BaMgVF6 (#163), at 300 K by r²SCAN+U → frequency ω at which the normalized cumulative κL reaches 50% 45 cm^-1, frequency ω at which the normalized cumulative κL reaches 90% 169 cm^-1
Mg2FeO4 (#65), at 600 K by r²SCAN+U → frequency ω at which the normalized cumulative κL reaches 50% 166 cm^-1, frequency ω at which the normalized cumulative κL reaches 90% 404 cm^-1
CrGeS3 (P21/m), at 300 K by r²SCAN+rVV10 → frequency ω at which the normalized cumulative κL reaches 50% 71 cm^-1, frequency ω at which the normalized cumulative κL reaches 90% 151 cm^-1
CuPN2 (I-42d), at 600 K by r2SCAN → frequency ω at which the normalized cumulative κL reaches 50% 52 cm^-1, frequency ω at which the normalized cumulative κL reaches 90% 398 cm^-1